{"formula": "cubic PtAg3 intermetallic", "sg": "#221", "xc": "EAM (force field)", "volume [Å³ per atom]": 15.9}
{"formula": "monoclinic sodium lithium zinc selenide NaLiZnSe2", "sg": "#12", "case": "(0 1 0)-oriented surface, 6.1 Å film", "xc": "AM05", "electron affinity [eV]": 3.05}